Simulation summary

## LaBS3 (#11)
PBEsol results
remark: without LO-TO splitting
top optical phonon: 868 cm-1

## In2GeSTe2 (#107)
PET-OMAD-S (machine-learned potential) results
remark: without LO-TO splitting
top optical phonon: 182 cm-1

## ScSbSe2Te (#8)
rVV10 results
remark: without LO-TO splitting
top optical phonon: 239 cm-1

## Ti6In2O (#164)
PBEsol results
remark: without LO-TO splitting
top optical phonon: 477 cm-1

## PdNi (P3m1)
SevenNet-l3i5 (machine-learned potential) results
remark: without LO-TO splitting
top optical phonon: 288 cm-1

## SrMgPt2Sn (#119)
PBEsol results
remark: without LO-TO splitting
top optical phonon: 264 cm-1

## MnAlB (C2/m)
PET-OMat-S (machine-learned potential) results
remark: without LO-TO splitting
top optical phonon: 930 cm-1

## Mg4AgIn5 (P4/mmm)
PET-MAD-S 1.6 (machine-learned potential) results
remark: without LO-TO splitting
top optical phonon: 203 cm-1

## Y3Ge2Si2 (C2/m)
PBEsol results
remark: without LO-TO splitting
top optical phonon: 405 cm-1

## Sc2WBiO8 (Cmmm)
PBEsol results
remark: without LO-TO splitting
top optical phonon: 812 cm-1

## Hf4FeGa (#124)
PBEsol results
remark: without LO-TO splitting
top optical phonon: 256 cm-1

## TaMoN (R3m)
MACE-MPA-0 (machine-learned potential) results
remark: without LO-TO splitting
top optical phonon: 457 cm-1

## V3CrAl2C2 (#156)
SevenNet-l3i5 (machine-learned potential) results
remark: without LO-TO splitting
top optical phonon: 678 cm-1

## TaNbN (#164)
MACE-MPA-0 (machine-learned potential) results
remark: without LO-TO splitting
top optical phonon: 569 cm-1

## Bi5Sb7 (#8)
PBEsol results
remark: without LO-TO splitting
top optical phonon: 147 cm-1

## ordered Mg0.5Cd0.5O (#59)
MACE-MPA-0 (machine-learned potential) results
remark: without LO-TO splitting
top optical phonon: 483 cm-1

## NiCu2Si (#119)
PBEsol results
remark: without LO-TO splitting
top optical phonon: 294 cm-1

## Ti2Co3Al (#65)
PBEsol results
remark: without LO-TO splitting
top optical phonon: 355 cm-1

## MoPt5 (#65)
MACE-MPA-0 (machine-learned potential) results
remark: without LO-TO splitting
top optical phonon: 171 cm-1

## Cs2ThH2S4 (#2)
MACE-MPA-0 (machine-learned potential) results
remark: without LO-TO splitting
top optical phonon: 2515 cm-1

## VCuAl (#129)
PBEsol results
remark: without LO-TO splitting
top optical phonon: 327 cm-1

## Mg6Pt2Ag (P-3m1)
EAM (force field) results
remark: without LO-TO splitting
top optical phonon: 337 cm-1

## PtNi6Zn2 (C2/m)
MACE-MPA-0 (machine-learned potential) results
remark: without LO-TO splitting
top optical phonon: 232 cm-1

## LaYSc2O6 (#31)
PBEsol results
remark: without LO-TO splitting
top optical phonon: 659 cm-1